Simulation summary

cyclo[CH2CH2CHCHCH]* → CpH* + H* on Ir(211) by harmonic transition-state theory on RPBE//rev-vdW-DF2 → log10 k_fwd (s⁻¹) at 200 °C 10.6, log10 k_fwd (s⁻¹) at 300 °C 10.9, log10 k_fwd (s⁻¹) at 400 °C 11.1, log10(k_rev/s⁻¹) at 300 °C, per site at unit coverages 4.5
reaction Mo(EtCp)* → Mo(cyclo[C(CHCH3)CHCHCHCH])* + H* on Mo(110) by harmonic transition-state theory on optB88-vdW//rev-vdW-DF2 (remark: the same calculation in rev-vdW-DF2 missed its lab check on barriers) → log10 k_fwd (s⁻¹) at 200 °C 10.3, log10 k_fwd (s⁻¹) at 300 °C 10.7, log10 k_fwd (s⁻¹) at 400 °C 11.1, log10(k_rev/s⁻¹) at 300 °C, per site at unit coverages 5.5
elementary step Al(C2H5)F* → AlF* + C2H5* on NiAl(110) with mixed Al/Ni termination by harmonic transition-state theory on optB88-vdW//rev-vdW-DF2 (remark: the same calculation in rev-vdW-DF2 missed its lab check on barriers; the saddle has no imaginary mode on a rigid slab) → log10 k_fwd (s⁻¹) at 200 °C 3.0, log10 k_fwd (s⁻¹) at 300 °C 4.6, log10 k_fwd (s⁻¹) at 400 °C 5.8, log10(k_rev/s⁻¹) at 300 °C, per site at unit coverages 10.7
reaction Ru(Me-amd)2* → Ru(CH3NC(CH3)NCH2)(Me-amd)* + H* on Ru(10-11), Me-amd: N,N'-dimethylacetamidinate by harmonic transition-state theory on RPBE//rev-vdW-DF2 → log10 k_fwd (s⁻¹) at 200 °C 6.2, log10 k_fwd (s⁻¹) at 300 °C 7.4, log10 k_fwd (s⁻¹) at 400 °C 8.3, log10(k_rev/s⁻¹) at 300 °C, per site at unit coverages 4.4
reaction SiCl* → Cl* + Si* on Si-terminated TiSi(210) (axes b < c < a) by harmonic transition-state theory on optB88-vdW//rev-vdW-DF2 (remark: the same calculation in rev-vdW-DF2 missed its lab check on barriers) → log10 k_fwd (s⁻¹) at 200 °C 11.4, log10 k_fwd (s⁻¹) at 300 °C 11.7, log10 k_fwd (s⁻¹) at 400 °C 11.8, log10(k_rev/s⁻¹) at 300 °C, per site at unit coverages 9.0
dissociation of adsorbed SiH3SiH2SiH2 into adsorbed SiH2SiH2 and SiH3 on the Si-terminated Mo5Si3(110) surface by harmonic transition-state theory on rev-vdW-DF2 (remark: this method missed its lab check on barriers; a bond is so stretched that an adsorbate may be little more than its pieces) → log10 k_fwd (s⁻¹) at 200 °C 9.7, log10 k_fwd (s⁻¹) at 300 °C 10.2, log10 k_fwd (s⁻¹) at 400 °C 10.5
BH2OC(CH3)(CHC(CH3)(O))* → BHOC(CH3)(CHC(CH3)(O))* + H* on Ni(111) by harmonic transition-state theory on rev-vdW-DF2 (remark: this method missed its lab check on barriers) → log10 k_fwd (s⁻¹) at 200 °C 13.0, log10 k_fwd (s⁻¹) at 300 °C 13.1, log10 k_fwd (s⁻¹) at 400 °C 13.1, log10(k_rev/s⁻¹) at 300 °C, per site at unit coverages 8.4, log10 of the reactive sticking coefficient at 300 °C 0.0
loss of one H atom from adsorbed CH2 to the surface, forming CH* and H*, on Al-terminated CuAl2(001) (θ phase) by harmonic transition-state theory on RPBE//rev-vdW-DF2 (remark: the surface itself rearranges) → log10 k_fwd (s⁻¹) at 200 °C -0.2, log10 k_fwd (s⁻¹) at 300 °C 2.2, log10 k_fwd (s⁻¹) at 400 °C 3.9, log10(k_rev/s⁻¹) at 300 °C, per site at unit coverages 4.5
elementary step Sc(C2H5)Cl2* → Sc(C2H4)Cl2* + H* at the Al/Sc-terminated (111) surface of Al3Sc by harmonic transition-state theory on RPBE//rev-vdW-DF2 (remark: the barrier may be too low, as DFT didn't follow the whole path) → log10 k_fwd (s⁻¹) at 200 °C 6.1, log10 k_fwd (s⁻¹) at 300 °C 7.4, log10 k_fwd (s⁻¹) at 400 °C 8.3, log10(k_rev/s⁻¹) at 300 °C, per site at unit coverages 10.0
dissociation of adsorbed Co(CH3CH(CH2)NC(CH3)NCH(CH3)CH3) into adsorbed Co and adsorbed CH3CH(CH2)NC(CH3)NCH(CH3)CH3 on Al/Co-terminated CoAl(110) by harmonic transition-state theory on optB88-vdW//rev-vdW-DF2 (remark: the same calculation in rev-vdW-DF2 missed its lab check on barriers; the program warned about an electronic state; the barrier may be far too high, as the path may not begin at the reactant's lowest pose; DFT didn't follow the whole path) → log10 k_fwd (s⁻¹) at 200 °C 3.3, log10 k_fwd (s⁻¹) at 300 °C 5.0, log10 k_fwd (s⁻¹) at 400 °C 6.2, log10(k_rev/s⁻¹) at 300 °C, per site at unit coverages 2.6
reaction Ir(cyclo[CCHCHCHCH])(C2H4)2* → Ir(C2H4)2* + cyclo[CCHCHCHCH]* on Si-terminated IrSi(011) (axes b < a < c) by harmonic transition-state theory on RPBE//rev-vdW-DF2 → log10 k_fwd (s⁻¹) at 200 °C 6.0, log10 k_fwd (s⁻¹) at 300 °C 7.2, log10 k_fwd (s⁻¹) at 400 °C 8.2, log10(k_rev/s⁻¹) at 300 °C, per site at unit coverages 2.1
H2* -> 2 H* on Si-terminated CoSi2(111) by harmonic transition-state theory on r2SCAN+rVV10//rev-vdW-DF2 (remark: the same calculation in rev-vdW-DF2 missed its lab check on barriers; the saddle is mainly another motion than the bond's breaking) → log10 k_fwd (s⁻¹) at 200 °C 6.6, log10 k_fwd (s⁻¹) at 300 °C 7.4, log10 k_fwd (s⁻¹) at 400 °C 7.9, log10(k_rev/s⁻¹) at 300 °C, per site at unit coverages 2.6, log10 of the reactive sticking coefficient at 300 °C -3.9
reaction Al(C2H5)3I(a) → Al(C2H5)3(a) + I(a) on Al-terminated γ-TiAl(110) by harmonic transition-state theory on optB88-vdW//rev-vdW-DF2 (remark: the same calculation in rev-vdW-DF2 missed its lab check on barriers; only an estimate, as no saddle converged; further bonds break past the saddle) → log10 k_fwd (s⁻¹) at 200 °C 9.2, log10 k_fwd (s⁻¹) at 300 °C 9.9, log10 k_fwd (s⁻¹) at 400 °C 10.3, log10(k_rev/s⁻¹) at 300 °C, per site at unit coverages 10.4
reaction SiHCl* → SiCl* + H* on Si-terminated ZrSi2(021) (axes c < a < b) by harmonic transition-state theory on RPBE//rev-vdW-DF2 (remark: the barrier may be too low, as DFT didn't follow the whole path) → log10 k_fwd (s⁻¹) at 200 °C 11.6, log10 k_fwd (s⁻¹) at 300 °C 11.8, log10 k_fwd (s⁻¹) at 400 °C 11.9, log10(k_rev/s⁻¹) at 300 °C, per site at unit coverages 6.3
*CH3O → *HCHO + *H on Mo3Si(110) (Si-terminated) by harmonic transition-state theory on RPBE//rev-vdW-DF2 → log10 k_fwd (s⁻¹) at 200 °C -0.7, log10 k_fwd (s⁻¹) at 300 °C 1.5, log10 k_fwd (s⁻¹) at 400 °C 3.1, log10(k_rev/s⁻¹) at 300 °C, per site at unit coverages 10.5
the reaction CH2C(CH2)NCCHN* → CH2C(CH2)NC* + HCN* on Ni-terminated δ-Ni2Si(100) (axes b < a < c) by harmonic transition-state theory on r2SCAN+rVV10//rev-vdW-DF2 (remark: the same calculation in rev-vdW-DF2 missed its lab check on barriers) → log10 k_fwd (s⁻¹) at 200 °C 2.0, log10 k_fwd (s⁻¹) at 300 °C 4.1, log10 k_fwd (s⁻¹) at 400 °C 5.6, log10(k_rev/s⁻¹) at 300 °C, per site at unit coverages 3.5
surface reaction Mo(NH2)Br4(ads) → Mo(NH2)Br3(ads) + Br(ads) on the Mo/N-terminated (001) plane of β-Mo2N by harmonic transition-state theory on optB88-vdW//rev-vdW-DF2 (remark: the same calculation in rev-vdW-DF2 missed its lab check on barriers) → log10 k_fwd (s⁻¹) at 200 °C 11.7, log10 k_fwd (s⁻¹) at 300 °C 11.9, log10 k_fwd (s⁻¹) at 400 °C 12.0, log10(k_rev/s⁻¹) at 300 °C, per site at unit coverages 3.3
Rh(cyclo[C(CHCH3)CHCHCHCH])(cod)* dissociation on Rh(111) (yielding Rh(cod)* + cyclo[C(CHCH3)CHCHCHCH]*), cod: 1,5-cyclooctadiene by harmonic transition-state theory on RPBE//rev-vdW-DF2 → log10 k_fwd (s⁻¹) at 200 °C 13.0, log10 k_fwd (s⁻¹) at 300 °C 13.1, log10 k_fwd (s⁻¹) at 400 °C 13.1, log10(k_rev/s⁻¹) at 300 °C, per site at unit coverages 2.6
conversion of adsorbed TaI5 and adsorbed AlH3 into adsorbed AlH3I and adsorbed TaI4 on Al-terminated Al3Ta(110) by harmonic transition-state theory on RPBE//rev-vdW-DF2 (remark: further bonds break past the saddle) → lg(kf/s⁻¹) at 200 °C, site-normalised, unit coverages 6.6, lg(kf/s⁻¹) at 300 °C, site-normalised, unit coverages 7.6, lg(kf/s⁻¹) at 400 °C, site-normalised, unit coverages 8.3, log10(k_rev/s⁻¹) at 300 °C, per site at unit coverages -3.0
*CH2CCH2 → *CH2CCH + *H on RuAl(100) (Al-terminated) by harmonic transition-state theory on optB88-vdW//rev-vdW-DF2 (remark: the same calculation in rev-vdW-DF2 missed its lab check on barriers) → log10 k_fwd (s⁻¹) at 200 °C 0.4, log10 k_fwd (s⁻¹) at 300 °C 2.6, log10 k_fwd (s⁻¹) at 400 °C 4.1, log10(k_rev/s⁻¹) at 300 °C, per site at unit coverages 4.4, log10 of the reactive sticking coefficient at 300 °C -0.1
the reaction SiClI* → SiCl* + I* on Si-terminated MnP-type RhSi(011) (axes b < a < c) by harmonic transition-state theory on optB88-vdW//rev-vdW-DF2 (remark: the same calculation in rev-vdW-DF2 missed its lab check on barriers) → log10 k_fwd (s⁻¹) at 200 °C 9.1, log10 k_fwd (s⁻¹) at 300 °C 9.7, log10 k_fwd (s⁻¹) at 400 °C 10.2, log10(k_rev/s⁻¹) at 300 °C, per site at unit coverages 9.8
the reaction SiHCl* → SiCl* + H* on Si-terminated C49-TiSi2(021) (axes a < c < b) by harmonic transition-state theory on RPBE//rev-vdW-DF2 → log10 k_fwd (s⁻¹) at 200 °C 10.4, log10 k_fwd (s⁻¹) at 300 °C 10.9, log10 k_fwd (s⁻¹) at 400 °C 11.2, log10(k_rev/s⁻¹) at 300 °C, per site at unit coverages 6.9
the reaction SiH2OC(CH3)(CHC(CH3)(O))* → SiHOC(CH3)(CHC(CH3)(O))* + H* on Si-terminated PtSi(011) (axes b < a < c) by harmonic transition-state theory on rev-vdW-DF2 (remark: this method missed its lab check on barriers; an earlier saddle may be higher; no saddle was found on the path) → log10 k_fwd (s⁻¹) at 200 °C 13.0, log10 k_fwd (s⁻¹) at 300 °C 13.1, log10 k_fwd (s⁻¹) at 400 °C 13.1, log10(k_rev/s⁻¹) at 300 °C, per site at unit coverages 8.6
C–B bond scission in BC* to give C* and B* on Al-terminated Al3Ti(110) by harmonic transition-state theory on rev-vdW-DF2 (remark: this method missed its lab check on barriers; the saddle has no imaginary mode on a rigid slab; the surface itself rearranges) → log10 k_fwd (s⁻¹) at 200 °C -7.7, log10 k_fwd (s⁻¹) at 300 °C -4.1, log10 k_fwd (s⁻¹) at 400 °C -1.5
SiClOH(ads) → OH(ads) + SiCl(ads) on hexagonal MoSi2(10-11) (Si termination) by harmonic transition-state theory on rev-vdW-DF2 (remark: this method missed its lab check on barriers) → log10 k_fwd (s⁻¹) at 200 °C 10.4, log10 k_fwd (s⁻¹) at 300 °C 10.9, log10 k_fwd (s⁻¹) at 400 °C 11.2, log10(k_rev/s⁻¹) at 300 °C, per site at unit coverages 8.7
reaction WCp2* + O* → W(cyclo[CCHCHCHCH])(Cp)* + OH* on W(110) by harmonic transition-state theory on rev-vdW-DF2 (remark: this method missed its lab check on barriers) → lg(kf/s⁻¹) at 200 °C, site-normalised, unit coverages -4.5, lg(kf/s⁻¹) at 300 °C, site-normalised, unit coverages -1.5, lg(kf/s⁻¹) at 400 °C, site-normalised, unit coverages 0.6, log10(k_rev/s⁻¹) at 300 °C, per site at unit coverages 3.3
SiHI3* → SiI3* + H* on the Si-terminated tetragonal WSi2(112) surface by harmonic transition-state theory on r2SCAN+rVV10//rev-vdW-DF2 (remark: the same calculation in rev-vdW-DF2 missed its lab check on barriers; a pose with a barely broken bond is lower; further bonds break past the saddle) → log10 k_fwd (s⁻¹) at 200 °C 11.5, log10 k_fwd (s⁻¹) at 300 °C 11.8, log10 k_fwd (s⁻¹) at 400 °C 12.0
*SiBr2Cl → *SiBr2 + *Cl on NbSi2(10-12) (Si-terminated) by harmonic transition-state theory on rev-vdW-DF2 (remark: this method missed its lab check on barriers) → log10 k_fwd (s⁻¹) at 200 °C 10.3, log10 k_fwd (s⁻¹) at 300 °C 10.7, log10 k_fwd (s⁻¹) at 400 °C 10.9, log10(k_rev/s⁻¹) at 300 °C, per site at unit coverages 7.9
elementary step CH2C(CH2)NC* → CH2CCH2* + CN* on NiSi(111) with mixed Ni/Si termination by harmonic transition-state theory on rev-vdW-DF2 (remark: this method missed its lab check on barriers) → log10 k_fwd (s⁻¹) at 200 °C 5.0, log10 k_fwd (s⁻¹) at 300 °C 6.5, log10 k_fwd (s⁻¹) at 400 °C 7.6, log10(k_rev/s⁻¹) at 300 °C, per site at unit coverages 2.4